Formula, Symmetry, System, Method, a-axis length [Å], Unit-cell parameter b [Å], c-axis length [Å], avg. dopant–NN distance (4 neighbors) [Å], Change in cell volume per atom [%]
ZnSnPAs, No. 24, "Se-for-As substitution, sublattice concentration 1/8", DFT (r2SCAN), 5.760, 5.785, 11.60, 2.634, 1.062